Computed values

Ag<sub>2</sub>B<sub>2</sub>SeS<sub>3</sub> [No. 5], (11-1) facet by DFT-r2SCAN => specific surface energy 0.21 J/m2
Na<sub>5</sub>Pd<sub>2</sub>Tl<sub>5</sub> [No. 12], (110) facet by DFT-r2SCAN (remark: perhaps lowered by a distortion) => specific surface energy 0.28 J/m2
Mn<sub>2</sub>CrSbO<sub>6</sub> [No. 146], (0001) facet by DFT-r2SCAN => specific surface energy 0.72 J/m2
Cr<sub>8</sub>O<sub>21</sub> [No. 2], (012) facet by DFT-r2SCAN => specific surface energy 0.22 J/m2
LaI<sub>2</sub>Br [No. 63], (021) facet by r2SCAN+rVV10 => specific surface energy 0.20 J/m2
MnCo2Al4 [P4/mmm], (111) surface by DFT-r2SCAN => specific surface energy 1.99 J/m2
Ag2HgSnTe2S2 [C2], (001) surface by DFT-r2SCAN => specific surface energy 0.25 J/m2
chalcopyrite BeSnAs<sub>2</sub> [No. 122], (116) facet by r2SCAN+rVV10 => specific surface energy 1.04 J/m2
Ta3Se [P4/nmm], (001) surface by r2SCAN+rVV10 => specific surface energy 0.27 J/m2
Heusler Fe<sub>2</sub>TiSn [No. 225], (311) facet by DFT-r2SCAN => specific surface energy 1.82 J/m2
As<sub>2</sub>S<sub>5</sub> (arsenic pentasulfide) [No. 14], (110) facet by DFT-r2SCAN => specific surface energy 0.14 J/m2
Ca<sub>4</sub>Al<sub>2</sub>Si<sub>2</sub>O<sub>11</sub> [No. 5], (20-1) facet by DFT-r2SCAN => specific surface energy 0.98 J/m2